Simulation summary

When Mg2Sc2Pt3 (space group R-3m) is calculated with OFR2, the mean density of states in a window of roughly ±0.2 eV centred on EF is 0.549 states/eV per atom. We ran MS-PBEl on Nb3Fe2Au (space group P4/mmm) and found that its mean density of states in a window of roughly ±0.2 eV centred on EF is 0.796 states/eV per atom, its spin polarisation in the vicinity of the Fermi level is 3.89 % and its max. atomic spin moment ms is 0.978 μB. When barium bismuth oxide (Ba3BiO) (space group Pm-3m) (-1% biaxial strain in the (111) plane) is calculated with hybrid DFT (HSE06), the mean density of states in a window of roughly ±0.2 eV centred on EF is 0.479 states/eV per atom. When Sr2FeIr4Ge3 (space group P-4m2) is calculated with LDA+SOC, the mean density of states in a window of roughly ±0.2 eV centred on EF is 0.646 states/eV per atom, the max. atomic spin moment ms is 2.467 μB and the largest single-atom μ_orb (magnitude) is 0.099 μB.